Calculated properties

Calculations on α′-FeCo with PBEsol+DMFT yield a largest persistent d-electron local moment in the paramagnet of 2.418 μ_B and a maximum instantaneous local moment of a d shell of 2.682 μ_B.
Calculations on Ag-site Zn (site 2 of 4) in Al$_{7}$Ag$_{4}$ in P1, #1 (1 out of 12) with mBEEF (remark: doubtful: it includes the strain energy of another functional's geometry) yield a substitution energy E$_{sub}$ of 0.15 eV.
With DFT-r2SCAN, we obtain for the (11$\bar{2}$0) dipotassium ditelluride surface in P6$_{3}$/mmc, #194 (film thickness 13.9 Å) a calculated band gap E$_{g}$ of 1.00 eV.
Calculations on Sn$_{2}$Ir$_{2}$Mg in P$\bar{3}$m1, #164 with PET-OMat-S (machine-learned potential) yield a V/N of 19.3 Å^3/atom.
Calculations on a neutral Si-on-Sb antisite in VSiSb in P4/nmm (24-atom cell, from the pure elements) with MS0 (remark: doubtful: it includes the strain energy of another functional's geometry) yield an E$_{f}$ of 0.61 eV.
Calculations on a neutral Hf vacancy in Ni$_{2}$HfSi$_{2}$ in P4/nmm, #129 (periodic cell with 40 atoms) with DFT-PBEsol yield an electronic DOS in a window of about ±0.4 eV centered on the Fermi energy of 0.489 states/eV per atom.
With DFT-r2SCAN, we obtain for a neutral Sn-on-Sb antisite in Sn$_{4}$Pd$_{2}$Sb in R$\bar{3}$m, #166 (vs. pure elements, 28 atoms/cell) an E$_{f}$ of -0.10 eV.
Calculations on the (10$\bar{1}$0) IrMn$_{5}$ surface in P$\bar{6}$2m, #189 (film thickness 3.8 Å) with DFT (LDA) (remark: doubtful: it includes the strain energy of another functional's geometry) yield an E$_{surf}$ of 4.06 J/m2.
With DFT-r2SCAN, we obtain for InPd$_{2}$Mg in P4/mmm, #123 an electronic DOS in a window of about ±0.4 eV centered on the Fermi energy of 0.374 states/eV per atom, a G$_{H}$ of 31.17 GPa, a Hill-averaged Young's modulus of 86.25 GPa, a VRH Poisson's ratio of 0.384, an isotropic aggregate V$_{P}$ of 4.335 km/s and a shear sound speed (polycrystalline) of 1.884 km/s.
Calculations on Se-site I (3-fold site) in InRh$_{4}$Se$_{8}$ in F$\bar{4}$3m, #216 (3.12% I-doped) with DFT-r2SCAN yield an electronic DOS in a window of about ±0.4 eV centered on the Fermi energy of 0.529 states/eV per atom.
With DFT-PBEsol, we obtain for a film, in (10$\bar{1}$0) orientation, of SnIn$_{2}$Rh$_{2}$ (thickness ≈ 8 Å, indices referred to the ordered cell, Ga substituted for the outermost In) an electronic DOS in a window of about ±0.2 eV centered on the Fermi energy of 0.502 states/eV per atom.
Calculations on a neutral Mg vacancy in CaMgRh2Ge2 in C2/m (24-atom cell, from the pure elements) with r²SCAN-L (remark: doubtful: it includes the strain energy of another functional's geometry) yield an E$_{f}$ of 1.33 eV.